Computed values

At the MACE-MPA-0 (machine-learned potential) level, the (0 1 0) surface plane of TaW [Cmmm, orthorhombic] (11.5 Å film) shows an E_surf of 2.8 J/m2.
At the r2SCAN level, the (1 1 1) surface plane of L12 ZrIr₃ (6.9 Å film) (remark: doubtful: it includes the strain energy of another functional's geometry) shows an E_surf of 2.6 J/m2.
At the PET-OMAD-S+D3(BJ) (machine-learned potential) level, the (1 0 0) surface plane of Sr₂Ca₂SiGe [Pmn2₁, orthorhombic] (7.4 Å film) shows an E_surf of 1.0 J/m2.
At the optB88-vdW level, the (110) surface of InBi [F-43m] (11.8 Å film) (remark: doubtful: it includes the strain energy of another functional's geometry) shows an E_surf of 0.4 J/m2.
According to PBE, the (1 0 0) surface plane of TaMo [Cmmm, orthorhombic] (8.0 Å film) (remark: doubtful: it includes the strain energy of another functional's geometry) has an E_surf of 3.2 J/m2.
According to LDA, the (1 0 0) surface plane of PbSnSe₂ [P4/nmm, tetragonal] (6.5 Å film) (remark: doubtful: it includes the strain energy of another functional's geometry) has an E_surf of 0.5 J/m2.
According to r2SCAN, the (100) surface of Zr5C2N3 [C2/m] (7.3 Å film) (remark: doubtful: it includes the strain energy of another functional's geometry) has an E_surf of 2.0 J/m2.
According to PBEsol, the (1 1 0) surface plane of CuAu-type NaBi (9.7 Å film) (remark: doubtful: it includes the strain energy of another functional's geometry) has an E_surf of 0.3 J/m2.
At the PET-OMat-S (machine-learned potential) level, the (0 0 1) surface plane of HfVO₄ [P2₁/c, monoclinic] (10.2 Å film) shows an E_surf of 1.1 J/m2.
At the PBE+D3(BJ) level, the (0001) surface plane of InAlTe₃ [R-3, rhombohedral] (13.0 Å film) (remark: doubtful: it includes the strain energy of another functional's geometry) shows an E_surf of 0.2 J/m2.
At the r2SCAN+D3(BJ)-ATM level, the (1 1 0) surface plane of CuZnO₂ [Pmma, orthorhombic] (6.0 Å film) (remark: doubtful: it includes the strain energy of another functional's geometry) shows an E_surf of 1.1 J/m2.
Experiment gives Ag (Fm-3m) a mean surface energy of 1.14 J/m² (crystal-vapour). At the PBE level, the (1 1 0) surface plane of Ag (10.0 Å film) shows an E_surf of 0.9 J/m2.
When SiO2 (amorphous) is measured, the mean surface energy is 0.26 J/m² (siloxane (Si-O-Si) surface). According to LDA, the (1 1 0) surface plane of orthorhombic tridymite (SiO₂) [C222₁, orthorhombic] (4.4 Å film) has an E_surf of 0.7 J/m2.
According to PBE, the (110) surface of NiCuAl2 [P4/mmm] (4.1 Å film) has an E_surf of 1.3 J/m2.
According to r2SCAN, the (1 0 1) surface plane of Ta₂Co [I4/mcm, tetragonal] (7.7 Å film) (remark: doubtful: it includes the strain energy of another functional's geometry) has an E_surf of 3.0 J/m2.
At the SevenNet-0 (machine-learned potential) level, the (11-20) surface plane of MgCdSTe [P3m1, trigonal] (4.3 Å film) shows an E_surf of 0.2 J/m2.